First-principles data

compound & method & remark & result \\
\hline
single Cu adatom on Cu(111) under 3% biaxial compressive strain & r2SCAN+rVV10 & not checked against measurements & activation energy for adatom hopping along the easiest direction 0.041 eV \\
a single Ir adatom on Ru(10-10) & PBEsol & the same calculation in r2SCAN+rVV10 missed its lab check on barriers & activation energy for adatom hopping along the easiest direction 0.581 eV; hopping barrier in the direction with the second-lowest diffusion barrier 1.384 eV; exchange-mechanism migration barrier of the adatom at the surface 1.914 eV \\
W monomer on Mo(110) with a quarter of the first-layer atoms replaced by Co & r2SCAN+rVV10 & not checked against measurements; the added element's arrangement is assumed & activation energy for adatom hopping along the easiest direction 1.036 eV; exchange-mechanism migration barrier of the adatom at the surface 1.351 eV \\
single W adatom on W(110) with 25% of the surface-layer atoms replaced by Sb & PBEsol & not checked against measurements; the adatom is metastable, as it's lower once it enters or rearranges the surface; it may sink or react before it hops; the adatom is partly embedded, or the surface buckles under it; the added element's arrangement is assumed & activation energy for adatom hopping along the easiest direction 1.296 eV; exchange-mechanism migration barrier of the adatom at the surface 0.208 eV \\
Ru monomer on Ta(110) with a quarter of the first-layer atoms replaced by Cu & PBEsol & not checked against measurements; the added element's arrangement is assumed & activation energy for adatom hopping along the easiest direction 1.078 eV; exchange-mechanism migration barrier of the adatom at the surface 0.596 eV \\